Within DFT (r2SCAN), monoclinic Ca4N3Zr (No. 11) (anion: N) is found to have a ΔE_rxn for hydrolytic decomposition yielding NH3 of -4.56 eV per H₂O.